DFT results

| formula | symmetry | system | theory | remark | result | lab value |
|---|---|---|---|---|---|---|
| CN2O2Sm2 | #164 | - | r2SCAN | - | density 5.89 g/cm³; energy above competing phases -74 meV/atom | - |
| AlHTe2 | #6 | - | r²SCAN+D4 | - | net moment 0.0 μB per atom | - |
| Cs2SrH2F2 | I4/mmm | - | r²SCAN+rVV10 | - | volume 25 Å³ per atom | - |
| InS4Ta2 | #44 | - | r2SCAN | - | volume 22 Å³ per atom | - |
| Pb3TiO6 | P4bm | - | PBEsol | without LO-TO splitting | top optical phonon 785 cm⁻¹ | - |
| Ga2Se3 | #20 | - | the Wannier-Mott model (on r²SCAN's masses and permittivity) | - | radius of the exciton by the Wannier-Mott model 32.7 Å; binding energy of the exciton by the Wannier-Mott model 0.030 eV | - |
| Cs2I6Pt | #225 | temperature: 300, doping: 20 | scattering in proportion to the density of states in r²SCAN with spin-orbit coupling | - | Seebeck coefficient with 10²⁰ electrons per cm³ at 300 K, with scattering in proportion to the density of states -67 μV/K; Seebeck coefficient with 10²⁰ holes per cm³ at 300 K, with scattering in proportion to the density of states 124 μV/K | - |
| Ag2Li3Sr | #191 | - | PBEsol, harmonic | - | lowest optical phonon at Γ (negative if imaginary) by PBEsol 60 cm⁻¹; highest phonon at Γ without the LO shift by PBEsol 433 cm⁻¹; lowest phonon among the waves that double the cell (negative if imaginary) by PBEsol -21 cm⁻¹; most imaginary phonon (negative, or 0 if there is none) by PBEsol -21 cm⁻¹; top of the phonon spectrum by PBEsol 433 cm⁻¹ | - |
| Br3CsMn | #194 | - | r²SCAN+U+rVV10 | - | density 4.42 g/cm³; energy above competing phases -33 meV/atom | density = 4.34 g/cm³ (CsNiCl3 type, X-ray density) |
| CCuNaO3 | #11 | - | r2SCAN | - | energy of formation -1.4 eV per atom | - |
| GeNi2Sr | #63 | - | r2SCAN | - | calculated band gap 0.0 eV | - |
| InO4P | #141 | - | HSE06 | - | energy of formation -2.1 eV per atom | - |